Calculations on the first transition state in the aqueous cleavage of the Si-H bond of Si(OSiH3)(SiH3)2-H (a cluster model of silicon's native oxide) by HF with H3O⁺ (3 further explicit waters, etchant at 1 mol/L, its parts already together, associative path; at this point: Si-F forms and 2 H transfers) with ωB97M-V/SMD//B3LYP-D4 yield a Si-H Wiberg bond order (bond to the leaving group) of 0.91, an intrinsic atomic orbital charge on the central Si of 0.68 e, an intrinsic atomic orbital charge on the leaving H of -0.15 e and a Si-F Wiberg bond order (forming bond) of 0.32. Calculations on the intermediate in the aqueous cleavage of the Si-H bond of Si(SiH3)3-H (a cluster model of silicon) by HF (6 further explicit waters, etchant at 1 mol/L, associative path; at this point: adduct) with ωB97M-V/SMD//B3LYP-D4 yield a Si-H Wiberg bond order (bond to the leaving group) of 0.90, an intrinsic atomic orbital charge on the central Si of 0.34 e, an intrinsic atomic orbital charge on the leaving H of -0.15 e and a Si-F Wiberg bond order (new bond) of 0.26. Calculations on the intermediate in the aqueous cleavage of the Si-H bond of Si(SiH3)(OH)2-H (a cluster model of silicon) by water (helped by NH3) (3 further explicit waters, etchant at 1 mol/L, associative path; at this point: adduct) with ωB97M-V/SMD//B3LYP-D4 yield a Si-H Wiberg bond order (bond to the leaving group) of 0.84, an intrinsic atomic orbital charge on the central Si of 1.24 e and an intrinsic atomic orbital charge on the leaving H of -0.24 e. Calculations on the intermediate in the aqueous oxidation of the Si-H bond of Si(SiH3)(OH)2-H (a cluster model of silicon) by H2O2 with HCl (3 further explicit waters, etchant at 1 mol/L, its parts already together, multistep oxidation; at this point: adduct) with ωB97M-V/SMD//B3LYP-D4 yield a Si-H Wiberg bond order (bond to the leaving group) of 0.88, an intrinsic atomic orbital charge on the central Si of 1.18 e and an intrinsic atomic orbital charge on the leaving H of -0.18 e. Calculations on the intermediate in the aqueous cleavage of the Si-H bond of Si(SiH3)3-H (a cluster model of silicon) by OH⁻ (1 further explicit water, etchant at 1 mol/L, associative path; at this point: adduct) with ωB97M-V/SMD//B3LYP-D4 yield a Si-H Wiberg bond order (bond to the leaving group) of 0.89, an intrinsic atomic orbital charge on the central Si of 0.50 e, an intrinsic atomic orbital charge on the leaving H of -0.16 e and a Si-O Wiberg bond order (new bond) of 0.49.